transition-state theory on r2SCAN+rVV10 run on clean iridium (111) surface, reaction OMe* → O* + CH3* (ligand's decomposition on a metal; following MeOH → OMe* + H), in-plane supercell area 1.02 nm² (remark: not checked against measurements) finished: log10(k/s⁻¹) from the start of the reaction path at 100 °C = -5.7, log10(k/s⁻¹) from the start of the reaction path at 200 °C = -1.7, log10(k/s⁻¹) from the start of the reaction path at 300 °C = 0.9, log10(k/s⁻¹) from the start of the reaction path at 400 °C = 2.7
DD-RSH-CAM run on ordered GeSe₀.₂₅S₀.₇₅ (P1̄), F on the Se site (F_Se), ordered alloy (remark: this method missed its lab check) finished: max. stable charge state q = 1 e, lowest thermodynamically stable charge state = -1 e
optB88-vdW//rev-vdW-DF2 run on dissociation of adsorbed SiH₃Cl into adsorbed SiH₃ and adsorbed Cl on the Si-terminated (111) surface of CoSi₂ precovered with 4.0 cyclopentadienyl (Cp) per nm², slab cell with a surface area of 1.49 nm² (remark: the same calculation in rev-vdW-DF2 missed its lab check on clean surfaces' barriers; the layer has a lower arrangement that the search missed; a structure isn't fully relaxed; a lower path, on which other bonds change too, may exist; the barrier may be too low, as DFT didn't follow the whole path) finished: E_a from the adsorbed reactant = 1.71 eV, transition-state level on the energy profile, with the gas-phase reactant as zero = 1.22 eV
transition-state theory with Eckart tunneling on PBE0-D3(BJ)//ωB97X-D3(BJ) run on the gas-phase abstraction Rh(EtCp)(CO)2 + H → Rh(cyclo[C(CHCH3)CHCHCHCH])(CO)2 + H2 (remark: not checked against measurements) finished: log10 k at 100 °C (high-pressure limit, k in cm³ molecule⁻¹ s⁻¹) = -12.2, log10 k at 200 °C (high-pressure limit, k in cm³ molecule⁻¹ s⁻¹) = -11.9, log10 k at 300 °C (high-pressure limit, k in cm³ molecule⁻¹ s⁻¹) = -11.7, log10 k at 400 °C (high-pressure limit, k in cm³ molecule⁻¹ s⁻¹) = -11.5
RPBE//rev-vdW-DF2 run on Ti(C₆H₆)₂(g) + SiH₄(g) → TiSi(s) + 2 C₆H₆(g) + 2 H₂(g) (remark: this method missed its lab check, putting depositions too far uphill) finished: electronic energy change of the reaction, ΔE = -1.94 eV, reaction free energy at 200 °C with each gas at 1 bar = -3.07 eV, reaction free energy at 300 °C with each gas at 1 bar = -3.30 eV, reaction free energy at 400 °C with each gas at 1 bar = -3.53 eV
ωB97M-V/SMD//B3LYP-D4 with no outer waters run on aqueous [GaBr2(H2O)4]⁺, octahedral, singlet finished: HOMO level = -9.798 eV, energy of the lowest unoccupied molecular orbital (which may be diffuse) = 0.130 eV, continuum solvation free energy ΔG_solv = -417.9 kJ mol⁻¹, dipole moment μ about the centre of mass = 19.93 D
HSE06 on r2SCAN geometries run on amorphous multicomponent oxide with In, Ga and Zn cations in a mole ratio of 2:1:1, In atom (neighbours O at 2.08, 2.11, 2.12, 2.13 and 2.17 Å; nearest metal Zn at 2.96 Å; 2.32 Å from the defect) at an O vacancy (charge +2; the missing O was bonded to 2 In and 1 Ga; nearest metals In at 2.0 Å, In at 2.3 Å, Ga at 2.5 Å, In at 3.1 Å and In at 3.4 Å) (remark: such values missed their lab check, which had only other elements; a learned potential made the glass; includes a lasting rearrangement of the glass) finished: indium-115 quadrupolar coupling C_Q = 271 MHz, quadrupolar asymmetry parameter η_Q = 0.64
r2SCAN+rVV10 run on α-cristobalite SiO2(101) with 4.9 single silanols per nm², etch step (*CH2)SiF3 + HF(g) → *CH3 + SiF4(g) (HF breaking the last Si-C back bond), 1.63 nm² cell (remark: charges from the smooth valence density) finished: net Bader charge on the C atom involved in the reaction at the transition state = -1.41 e, net Bader charge on the Si atom involved in the reaction at the transition state = 3.22 e, net Bader charge on the F atom involved in the reaction at the transition state = -0.79 e, net Bader charge on the H atom involved in the reaction at the transition state = 0.50 e
r2SCAN ΔSCF on r2SCAN+rVV10 geometries run on Ru(0001), with a quarter layer of O in hcp hollows (2×2), C atom (in a molecule with no bond to the surface; bonded to 3 H and Si; C-Si 1.86 Å; one of 2 alike) of intact adsorbed SiMe3(OEt), coverage 0.99 per nm² (remark: not checked against measurements) finished: initial-state part of the C 1s shift (relative to C bonded to 3 H and Si in gaseous SiMe3(OEt), after adding the adsorbate-free surface's work function) = 1.14 eV
HSE06 (partly with r2SCAN force constants) + T-matrix run on 4H-SiC (P6₃mc), Mo on the Si site (Mo_Si), 4H, Si(k) site, neutral charge state, 2 unpaired electrons (remark: not checked against measurements; leaves out scattering by the defect's spin or reorientation; from a small supercell, whose images affect the defect strongly) finished: lowest frequency of resonant phonon scattering, identified from phase shifts, sharp or broad = 3.6 THz
harmonic transition-state theory on rev-vdW-DF2 run on reaction AlCpCl2* → AlCl2* + (Cp)* on Al/Cu-terminated η2-CuAl(001) (axes b < c < a) (remark: this method missed its lab check on barriers) finished: log10(k_1/s⁻¹), forward step, T = 200 °C = 5.5, log10(k_1/s⁻¹), forward step, T = 300 °C = 6.8, log10(k_1/s⁻¹), forward step, T = 400 °C = 7.7, log10 k_b (s⁻¹ per site, unit coverages) at 300 °C = 7.4, common logarithm of the reaction probability per molecule striking the surface from the gas at 300 °C = 0.0
r²SCAN run on amorphous Ga-Zn oxide (Ga:Zn = 5:1), O atom (bonded to 3 Ga; 2.87 Å from the defect) at an O vacancy (charge 0; the missing O was bonded to 2 Ga and 1 Zn; nearest metals Ga at 1.6 Å, Ga at 1.6 Å, Zn at 2.3 Å, Ga at 2.9 Å and Ga at 3.2 Å) (remark: not checked against measurements; a learned potential made the glass; with the core hole its sign may differ) finished: initial-state ΔBE(O 1s) vs. the O mean in the defect-free film = 0.39 eV, initial-state O 1s core-level binding energy shift relative to the same atom in the defect-free structure = -0.10 eV